A Tc dopant on an Al site in 2H-aluminium nitride (charge -2, spin 2, about Cs symmetry, nucleus: N with 4 Al at 1.87 to 1.91 Å, 3.4 Å from the atom with the most spin, mean of 2 alike) was studied in HSE06, where its principal component of A(¹⁴N) with the smallest absolute value equals 2.27 MHz, its ¹⁴N principal hyperfine coupling constant (middle by magnitude) equals 2.31 MHz, its ¹⁴N HFC tensor principal value of greatest magnitude equals 3.40 MHz and its core contribution to A_iso(¹⁴N) equals -0.22 MHz.